{"compound": "Ag3CuHg2S8Si2", "space_group": "P1, no. 1", "method": "optPBE-vdW", "remark": "doubtful: it includes the strain energy of another functional's geometry", "energy of mixing from Cu2HgSiS4 and Ag2HgSiS4 in the Pmn21 structure [meV/atom]": 5.877}